Crystal & Symmetry & System & Functional & Surface energy σ [J/m^2] \\
\hline
Cs2NbTe8Zr11 (001) & Cmmm & - & DFT-r2SCAN & 0.21 \\
BaLa2C6 & Fmmm & (100) surface & r2SCAN+rVV10 & 0.64 \\